Simulation summary

Crystal; Method; Nearest-neighbor Cu distance at the lowest-energy site [Å]; Δz from the clean surface's topmost atom, at the most stable binding site [Å]; Bader charge at the lowest-energy site [e]; Absolute value of the Hirshfeld-projected spin moment on the adatom, most stable site [μ_B]
isolated Zn adatom on Cu(100); r2SCAN+rVV10; 2.45; 1.69; 0.13; 0.00